DFT (PBE) predicts that ScTa4C5 (I4/m) has a density of 12.15 g/cm³, a cohesive energy of 8.28 eV/atom and a states at Fermi level of 0.25 per eV per atom. r2SCAN meta-GGA predicts that BaSbBr (Pnma) has a density of 5.18 g/cm³, an energy above competing phases of 69 meV/atom and a cohesive energy of 3.64 eV/atom. r2SCAN+U gives BeGa2O4 (P21/m) (NM calculation) a density of 4.49 g/cm³. r2SCAN meta-GGA predicts that ThIF3 (P-6m2) has a density of 6.38 g/cm³, an energy above competing phases of 161 meV/atom and a cohesive energy of 5.49 eV/atom. rev-vdW-DF2 gives BiAsSe3 (R3m) a density of 6.68 g/cm³ and an energy above competing phases of 29 meV/atom. r2SCAN meta-GGA gives LiPrO2 (P4/mmm) a density of 5.96 g/cm³ and an energy above competing phases of 146 meV/atom. r2SCAN+rVV10 gives Eu2PI (R-3m) a density of 6.18 g/cm³, an energy above competing phases of -66 meV/atom, a cohesive energy of 4.12 eV/atom and a states at Fermi level of 0.41 per eV per atom. r2SCAN meta-GGA gives LaRhTe (P3m1) a density of 8.15 g/cm³, an energy above competing phases of 25 meV/atom, a cohesive energy of 5.15 eV/atom and a states at Fermi level of 0.077 per eV per atom. DFT (PBE) gives YMn3Co3P4 (P-6m2) a density of 6.90 g/cm³, an energy above competing phases of 29 meV/atom, a cohesive energy of 4.87 eV/atom and a states at Fermi level of 0.81 per eV per atom. r2SCAN+U predicts that BiMn2O2(PO4) (Pnma) has a density of 5.60 g/cm³ and an energy above competing phases of -13 meV/atom. r2SCAN+U gives TiTcO4 (Cmmm) a density of 5.38 g/cm³ and an energy above competing phases of 11 meV/atom. r2SCAN+U predicts that Li2FeAlO4 (C2221) has a density of 3.03 g/cm³ and an energy above competing phases of 44 meV/atom. vdW-DF3-opt2 gives SnNH (P213) a density of 5.40 g/cm³ and an energy above competing phases of 71 meV/atom. DFT (PBE) predicts that Ca2Zr5O12 (P1) has a density of 4.95 g/cm³, an energy above competing phases of 8 meV/atom and a cohesive energy of 7.15 eV/atom. r2SCAN meta-GGA predicts that CdSbO2Cl (Cmcm) has a density of 6.04 g/cm³, an energy above competing phases of 38 meV/atom and a cohesive energy of 3.46 eV/atom. r2SCAN meta-GGA predicts that MnCuAsS (Cmcm) has a density of 5.04 g/cm³, a cohesive energy of 3.61 eV/atom and a states at Fermi level of 0.228 per eV per atom. r2SCAN meta-GGA predicts that CrThSe3 (Pnma) has a density of 7.26 g/cm³, an energy above competing phases of 3 meV/atom and a cohesive energy of 4.92 eV/atom. r2SCAN+rVV10 predicts that Cs3PdBi (Cmcm) has a density of 5.24 g/cm³, an energy above competing phases of 118 meV/atom and a cohesive energy of 2.18 eV/atom. r2SCAN meta-GGA gives RhIrO4 (P21/c) a density of 9.47 g/cm³, an energy above competing phases of 6 meV/atom, a cohesive energy of 4.96 eV/atom and a states at Fermi level of 0.52 per eV per atom. DFT (PBE) gives B11 TiCu a density of 6.41 g/cm³, an energy above competing phases of -11 meV/atom, a cohesive energy of 4.55 eV/atom and a states at Fermi level of 0.63 per eV per atom. Experimentally, TiCu (amorphous) has a density of 6.25 g/cm³. r2SCAN meta-GGA gives CsKFe4O7 (F-43m) a density of 4.26 g/cm³, an energy above competing phases of 83 meV/atom and a cohesive energy of 4.75 eV/atom. r2SCAN meta-GGA predicts that Li3Rh4B4 (P-1) has a density of 5.62 g/cm³, an energy above competing phases of 65 meV/atom, a cohesive energy of 5.09 eV/atom and a states at Fermi level of 0.15 per eV per atom. DFT (PBEsol) gives Sm4Tl3Si2 (Cmmm) a density of 9.44 g/cm³ and a states at Fermi level of 0.46 per eV per atom. r2SCAN meta-GGA gives AlF3 (Pm-3m) a density of 3.00 g/cm³ and a cohesive energy of 5.42 eV/atom. When AlF3 (R-3c) is measured, the density is 3.18 g/cm³ and the cohesive energy is 2067.5 kJ/mol (298.15 K, enthalpy of atomisation at 298 K).